Computed values

Crystal  Case  Functional  Remark  Relative energy of the parent bulk polymorph, referenced to bulk monoclinic P21/c [meV per cation]
freestanding (101)-oriented HfO2 thin film 8 cation layers thick, cut from the ferroelectric orthorhombic Pca2_1 phase  polar axis c, with 3 HF taken up on each face per 36 Å² cell  r2SCAN+rVV10  not checked against measurements  44.8
isolated slab with 8 metal-atom layers built from bulk P42/nmc ZrO2 in the (100) orientation  indexed on a 3.6 × 3.6 × 5.2 Å cell, with 1 × (O added as a peroxide) on each face per 37 Å² cell  one-shot HSE06 on r2SCAN+rVV10 orbitals and geometries  not checked against measurements  96.6